CdIn2GeN4 (space group I-42m) by r2SCAN+rVV10 -> energy above competing phases 12 meV/atom
Be$_{4}$MgTeSe$_{4}$ (space group I-4, no. 82) by r2SCAN+rVV10 -> density 4.25 g/cm³, energy above competing phases 48 meV/atom, cohesive energy 3.98 eV/atom